[DFT (LDA)] tetragonal Sr2SeF2 (I4/mmm): energy of formation = -3.47 eV/atom
[DFT-PBEsol] tetragonal AlAuNb (I4mm): energy of formation = -0.33 eV/atom
[DFT-r2SCAN] Ni4AgIn (Cmmm): energy of formation = 0.11 eV/atom
[DFT-HSE06] orthorhombic Ni2TaB4 (Immm): energy of formation = -0.46 eV/atom
[SevenNet-0+D3(BJ) (machine-learned potential)] Sr4SbAs3H4 (Cm) (remark: doubtful: it relaxed to a cell whose proportions differ from the given one's by over 8%): energy of formation = -0.79 eV/atom
[DFT-r2SCAN] tetragonal ScBaO2F (P4/mmm): energy of formation = -3.72 eV/atom
[DFT-PBEsol] tetragonal Sc2O (P4/nmm): energy of formation = -2.03 eV/atom
[DFT (LDA)] cubic Tl2SBr6 (Fm-3m): energy of formation = -0.68 eV/atom
[DFT-r2SCAN] rhombohedral Al4InP5 (R3m): energy of formation = -0.65 eV/atom
[WC] monoclinic Ba2SiGeO6 (P2_1) (remark: doubtful: it includes the strain energy of another functional's geometry): energy of formation = -2.78 eV/atom
[DFT-r2SCAN] orthorhombic ZnCd5S4Se2 (Pmm2): energy of formation = -0.81 eV/atom
[DFT-HSE06] rhombohedral Zr3Si3N8 (R-3m): energy of formation = -1.03 eV/atom
[TM] ReSTe (F-43m): energy of formation = -0.43 eV/atom
[DFT-PBEsol] monoclinic BiLaRb2Te4 (P2/m): energy of formation = -1.01 eV/atom
[DFT-PBEsol] monoclinic Ga2Ca3P4 (C2/c): energy of formation = -0.90 eV/atom
[DFT-PBEsol] tetragonal Pd2PtSi2 (P4/mbm): energy of formation = -0.58 eV/atom
[PET-MAD-S 1.6 (machine-learned potential)] tetragonal Ga3AgAs2Te2 (P-4m2): energy of formation = -0.37 eV/atom
[optB88-vdW] MgIrP (P-6m2): energy of formation = -0.51 eV/atom
[DFT-PBEsol] monoclinic PbSnSi4C2Ge4 (Cm) (remark: doubtful: it relaxed to a cell whose proportions differ from the given one's by over 8%): energy of formation = 0.33 eV/atom
[RPA@r2SCAN] orthorhombic AlMgLiO3 (Imm2): energy of formation = -3.01 eV/atom
[DFT-HSE06] monoclinic Ta2YScO8 (P2): energy of formation = -3.36 eV/atom
[WC] VGaO2 (R-3m) (remark: doubtful: it includes the strain energy of another functional's geometry): energy of formation = -1.80 eV/atom
[DFT (LDA)] monoclinic FeIn2Cu3S6 (C2) (remark: not the ground state; doubtful: it includes the strain energy of another functional's geometry): energy of formation = -0.50 eV/atom
[N12] Ni3SbSn2 (P6/mmm): energy of formation = -0.36 eV/atom
[DFT-PBEsol] rhombohedral SnZn3CdO6 (R3m): energy of formation = -1.35 eV/atom
[PET-OMat-S (machine-learned potential)] orthorhombic AlGa4P4As (Imm2): energy of formation = -0.44 eV/atom
[r2SCAN+rVV10] CuCoS2 (P21/m): energy of formation = -0.46 eV/atom
[MS-PBEl] Mg2VTaN4 (P2/m) (remark: doubtful: it includes the strain energy of another functional's geometry): energy of formation = -1.00 eV/atom
[r2SCAN+rVV10] AlPSe3 (C2/m) (remark: doubtful: it includes the strain energy of another functional's geometry): energy of formation = -0.43 eV/atom
[PET-OMat-S (machine-learned potential)] rhombohedral AlZnSbTe (R3m): energy of formation = -0.31 eV/atom
[DFT-HSE06] cubic AlIrRuHf (F-43m) (remark: doubtful: it includes the strain energy of another functional's geometry): energy of formation = -1.24 eV/atom
[DFT (LDA)] hexagonal VMoSe4 (P-6m2): energy of formation = -0.73 eV/atom